{"formula": "bare Mo(110)", "case": "one impact of a neutral 25 eV Cl atom, incident along the normal, on a line that passes 0.87 Å from Mo at the top and 0.84 Å from Mo 2.1 Å below the top, slab at 0 K", "xc": "r²SCAN molecular dynamics", "remark": "not checked against measurements; one trajectory, not a mean", "number of ruptured substrate bonds in the final configuration": 0.00}
{"formula": "bare Cu(111) slab", "case": "one impact of a neutral 5 eV O atom, at normal incidence, aiming point 0.1 Å from the highest Cu atom, line of incidence 0.10 Å from surface Cu and 1.36 Å from Cu at a depth of 2.1 Å, substrate at 0 K", "xc": "r²SCAN molecular dynamics", "remark": "not checked against measurements; one trajectory, not a mean", "number of ruptured substrate bonds in the final configuration": 0.00}
{"formula": "graphite (0001) substrate", "case": "one impact of a neutral 36 eV Ar atom, incident along the normal, on a line that passes 0.70 Å from C at the top and 0.72 Å from C at the top, slab at 0 K", "xc": "r²SCAN molecular dynamics", "remark": "not checked against measurements; one trajectory, not a mean", "number of ruptured substrate bonds in the final configuration": 0.00}
{"formula": "initially adsorbate-free p(2×2) asymmetric-dimer Si(100) slab with Cl added at an areal density of 10.2 nm⁻²", "case": "one impact of a neutral 25 eV Ar atom, incident along the normal, aimed at a point 0.1 Å from the middle of the widest gap between the top atoms, on a line that passes 0.29 Å from Cl 1.1 Å below the top and 0.60 Å from Si 3.0 Å below the top, slab at 0 K", "xc": "r²SCAN molecular dynamics", "remark": "not checked against measurements; one trajectory, not a mean", "number of the slab's bonds left broken (between the atoms that remain, after relaxing)": 2, "number of new bonds in the slab (between the atoms that remain, after relaxing)": 2}
{"formula": "bare Pt(111)", "case": "one impact of a neutral 4 eV Xe atom, incident at 45° from the normal, on a line that passes 1.08 Å from Pt at the top and 1.87 Å from Pt at the top, slab at 0 K", "xc": "r²SCAN molecular dynamics", "remark": "not checked against measurements; one trajectory, not a mean", "number of ruptured substrate bonds in the final configuration": 0.00}
{"formula": "bare monoclinic HfO2(-111) slab", "case": "one impact of a neutral 35 eV Ar atom, incident along the normal, aimed at a point 0.1 Å from the middle of the widest gap between the top atoms, on a line that passes 0.30 Å from O 2.0 Å below the top and 1.78 Å from Hf 1.5 Å below the top, slab at 0 K", "xc": "r²SCAN molecular dynamics", "remark": "not checked against measurements; one trajectory, not a mean", "number of the slab's bonds left broken (between the atoms that remain, after relaxing)": 5, "number of new bonds in the slab (between the atoms that remain, after relaxing)": 6}
{"formula": "bare W(110)", "case": "one impact of a neutral 25 eV Ar atom, incident along the normal, aimed at a point 0.1 Å from the highest W atom, on a line that passes 0.10 Å from W at the top and 1.48 Å from W 2.1 Å below the top, slab at 0 K", "xc": "r²SCAN molecular dynamics", "remark": "not checked against measurements; one trajectory, not a mean", "number of ruptured substrate bonds in the final configuration": 0.00}
{"formula": "bare Ru(0001)", "case": "one impact of a neutral 25 eV Ar atom, incident along the normal, aimed at a point 0.1 Å from the middle of the widest gap between the top atoms, on a line that passes 1.46 Å from Ru at the top and 1.58 Å from Ru at the top, slab at 0 K", "xc": "r²SCAN molecular dynamics", "remark": "not checked against measurements; one trajectory, not a mean", "number of ruptured substrate bonds in the final configuration": 0.00}